Simulation summary

Task: estimate the DFT-PBE result for ordered ScIn<sub>0.5</sub>Ga<sub>0.5</sub>S<sub>3</sub> [Cm, monoclinic] (remark: doubtful).
Answer: mean electron effective mass 0.86 electron masses

Q: What does DFT-PBEsol give for Pb2STe [Pmm2]?
A: The mean electron effective mass is 0.18 electron masses.